Computed values

Mg4KPAs2 (#123) by GLLB-SC -> calculated energy gap 2.63 eV
Al3Co3Nb2TaLi3 (#44), Imm2-ordered, unlike-pair fraction 33% by TASK (remark: doubtful) -> largest single-site spin moment (m_max) 0.000 μ_B
Cu4Co3Ta3 (#156) by PBEsol -> net magnetic moment μ 0.46 Bohr magnetons per atom
VPrOSe2 (#12), biaxially strained by -1.5% in the (001) plane by PBEsol -> distance from V to its farthest first-shell neighbor 2.544 angstrom, strain along the (001) plane normal 1.107 %
AlCo2Ta2 (#127), biaxially strained by +3% in the (001) plane by PET-OMat-S (machine-learned potential) -> total energy per atom referenced to zero strain 21.32 meV/atom, average in-plane normal stress (+ tensile, − compressive) 7.529 GPa
S (C2/c), -0.75% biaxial strain in the (100) plane by vdW-DF-C09 -> calculated energy gap 2.09 eV; vs lab value: unstrained S (Fddd): band gap 2.65 eV (298 K)
SnCoLa5 (#123) by LDA -> calculated energy gap 0.00 eV
InIr2Y (#194), same cell size and shape as YNi2In by LDA -> DOS near EF (about ±0.2 eV) 1.121 states/eV per atom
CuTa5 (#123) by HSE06 -> calculated energy gap 0.00 eV
V2RbCsN4 (#216) by HSE12 -> calculated energy gap 1.54 eV
Al3In4N6Sb (#160) by PET-OMAD-S (machine-learned potential) -> lowest zone-center optical phonon frequency (negative if imaginary) 18.07 cm⁻¹
InFe2Ti (#123), FM configuration by LDA -> net magnetic moment μ 0.19 Bohr magnetons per atom
C8H6Te2 (#14), under 1 GPa pressure by HSE06+D3 -> calculated Eg (direct) 2.574 eV, hole conductivity effective mass (directional harmonic mean) 0.945 mₑ
NbV2S5Se (P3m1) by r2SCAN+rVV10 -> E_f -1.09 eV per atom
ZnHgMg2Se3S (#8) by PBE0-1/3 -> calculated Eg (direct) 3.397 eV
B2Al2NP3 (#156) by LAK -> E_f -0.51 eV per atom
Ga2CdZnCu2S6 (#1), biaxially strained by +1.2% in the (001) plane by GW (G0W0 from PBE) -> calculated Eg (direct) 0.963 eV
Ru2Sc (#227) by vdW-DF-cx -> E_f -0.31 eV per atom
Zn5S3Se2 (#160), -2.25% [0001] uniaxial strain by PBEsol -> effective mass of electrons 0.14 mₑ
Mg5HgS4Se2 (P3m1), -4.5% biaxial strain in the (11-20) plane, other dimensions held by LAK -> effective mass of electrons 0.31 mₑ
Mg2Ba2Sb3 (#12), -0.5% [001] uniaxial strain by HSE06 -> cell parameter a 18.21 angstrom, b 4.835 angstrom, unit cell dimension c 13.44 angstrom, ρ_calc 4.778 g/cm3, average nearest-neighbour interatomic distance 3.048 angstrom, shortest Mg nearest-neighbour distance 2.828 angstrom
Ir8Te5S7 (#1), biaxially strained by -2.4% in the (001) plane by PBEsol -> reflectance R at λ = 589 nm 49.09 %, refractive index n (λ = 589 nm) 4.289, imaginary refractive index (589 nm) 2.393, refractive index n (λ = 193 nm) 1.871, imaginary refractive index (193 nm) 2.104
Zn3Cu2PdSc2Hf (#38), biaxially strained by -1.5% in the (001) plane by r²SCAN -> DOS near EF (about ±0.2 eV) 0.667 states/eV per atom, total energy per atom referenced to zero strain 2.734 meV/atom, average in-plane normal stress (+ tensile, − compressive) -1.983 GPa
Al2Ga2Sc (#139) by r2SCAN-L -> DOS near EF (about ±0.2 eV) 0.461 states/eV per atom